hybrid DFT (HSE06) predicts that SrPd₂SbAs (space group I4/mmm, tetragonal) has a calculated band gap Eg of 0.00 eV. hybrid DFT (HSE06) predicts that Tl2U3HfO12 (space group R-3m) has a calculated band gap Eg of 3.64 eV. hybrid DFT (HSE06) gives SmBr3 (space group Cmcm) (remark: 4f levels left out) a calculated band gap Eg of 3.68 eV. DFT (r2SCAN) predicts that the Fe-Pd-Cu compound FePd₂Cu (space group I4/mmm, tetragonal) has a calculated band gap Eg of 0.00 eV. hybrid DFT (HSE06) predicts that C₆H₁₀Br₄FeN₂ (space group P2₁/m, monoclinic) has a calculated band gap Eg of 0.89 eV. hybrid DFT (HSE06) predicts that palladium platinum germanide (Pd₈Pt₂Ge) (space group C2/m, monoclinic) has a calculated band gap Eg of 0.00 eV. r2SCAN+U predicts that Ca₃Mg₂Fe(CO₃)₆ (space group P-1, triclinic) has a calculated band gap Eg of 3.44 eV. hybrid DFT (HSE06) predicts that C₆H₁₃NO₄ (space group P2/c, monoclinic) has a calculated band gap Eg of 4.96 eV. r2SCAN+rVV10 gives HgBe2In2I6 (space group P-1) a calculated band gap Eg of 2.07 eV. DFT (r2SCAN) gives the Y-Hf-Cu compound YHfCu₄ (space group P4/mmm, tetragonal) a calculated band gap Eg of 0.00 eV. r2SCAN+rVV10 gives Ba6AuAs2N (space group P21/c) a calculated band gap Eg of 0.00 eV. DFT (r2SCAN) predicts that potassium lithium ruthenium oxide (KLi₆RuO₆) (space group R-3m, rhombohedral) has a calculated band gap Eg of 1.92 eV. hybrid DFT (HSE06) gives Au3Bi (space group P63/mmc) a calculated band gap Eg of 0.00 eV. hybrid DFT (HSE06) predicts that sodium barium bismuth hydride (Na₂BaBiH) (space group P4/mmm, tetragonal) has a calculated band gap Eg of 0.22 eV. hybrid DFT (HSE06) predicts that C₂₄H₁₄N₂ (space group P2₁, monoclinic) has a calculated band gap Eg of 2.96 eV. hybrid DFT (HSE06) gives nickel plutonium bromide (NiPuBr₆) (space group C2/m, monoclinic) a calculated band gap Eg of 1.85 eV. hybrid DFT (HSE06) gives ordered ThSe₀.₂₅S₀.₇₅ (space group Cmmm, orthorhombic) a calculated band gap Eg of 0.00 eV. r2SCAN+rVV10 gives Ag2AsSe5 (space group P1) a calculated band gap Eg of 0.00 eV. DFT (r2SCAN) gives BaPt2ZnIn (space group I-4m2) a calculated band gap Eg of 0.00 eV. hybrid DFT (HSE06) predicts that calcium tin sulfide (Ca₃Sn₂S₇) (space group Pbam, orthorhombic) has a calculated band gap Eg of 1.44 eV. hybrid DFT (HSE06) gives rubidium copper protactinium telluride (RbCuPaTe₄) (space group P2₁/m, monoclinic) a calculated band gap Eg of 0.00 eV. DFT (r2SCAN) gives Y4Ir2Cu (space group R-3m) a calculated band gap Eg of 0.00 eV. DFT (r2SCAN) predicts that CoRh5 (space group P-3m1) has a calculated band gap Eg of 0.00 eV. r2SCAN+U gives LaMnGeO₅ (space group P-1, triclinic) a calculated band gap Eg of 1.50 eV.